Computed values

[RPBE] Mn2Co3Al [Cmmm], (010) surface: DFT-RPBE adsorption energy E_ads of H = -0.67 eV, DFT-RPBE adsorption energy E_ads of Cl = -1.51 eV, ΔE_H* − ΔE_Cl* (RPBE) = 0.84 eV
[r2SCAN meta-GGA] NbNi9Sn2 [P4/mmm]: formation energy from the elements = -0.2 eV/atom
[r2SCAN+rVV10] InSb2Se4 [R-3m]: ρ = 6.07 g cm⁻³, signed distance to the hull of all other phases (positive above) = 90 meV atom⁻¹, cohesive energy Ec = 3.05 eV/atom, Fermi-level density of states = 0.76 per eV per atom
[G0W0 with spin-orbit coupling] As1 Ga1 S1 Zn1 [No. 160]: computed E_gap = 2.1 eV
[r2SCAN meta-GGA] Al2 Mo1 Zn1 [No. 139]: ρλ = 68.6 10⁻¹⁶ Ω m², ρ × λ (best axis) = 66.0 10⁻¹⁶ Ω m², product of bulk resistivity and mean free path along the least favourable axis = 74.4 10⁻¹⁶ Ω m², spin polarization of the current (negative for minority spin) = 0.00 %
[r2SCAN+rVV10] Cs1 Hg1 Pr1 Se3 [No. 63]: G = 16 GPa, Young's modulus (Y) = 40 GPa
[r2SCAN meta-GGA] Ag1 La3 Sn3 [No. 63]: atomic volume = 30 Å3/atom
[r2SCAN+rVV10] K3 O6 Rb1 Te2 [No. 143]: formation energy from the elements = -1.7 eV/atom